Calculated properties

* vacant O site in amorphous InGaZnO4 (3 K/ps quench), number of atoms: 168, sample index: 7: HSE06 (relaxed in HSE06) + transition-state theory with r2SCAN prefactors (remark: a learned potential made the glass; not checked against measurements) log10 of the defect's diffusivity in cm²/s (at 100 °C, Fermi level at the conduction band minimum, with trapping at charge 0) -24.4, log10 of the defect's diffusivity in cm²/s (at 200 °C, Fermi level at the conduction band minimum, with trapping at charge 0) -19.4, log10 of the defect's diffusivity in cm²/s (at 300 °C, Fermi level at the conduction band minimum, with trapping at charge 0) -16.1, log10 of the defect's diffusivity in cm²/s (at 400 °C, Fermi level at the conduction band minimum, with trapping at charge 0) -13.8